Calculated properties

crystal  space group  system  functional  result
SrPt₂GeAl  I4̄m2, tetragonal  -  HSE06  density of states within about 0.2 eV of the Fermi level 0.412 states/eV per atom; shear modulus (Hill average) 27.11 GPa; Young's modulus (Hill average) 74.35 GPa; elastic constant C11 131.2 GPa; elastic constant C12 65.86 GPa; elastic constant C13 85.77 GPa
Mn₂B₂Si  Cmmm, orthorhombic  -2.4% biaxial strain in the (001) plane  r²SCAN+rVV10  volume 8.0 Å³/atom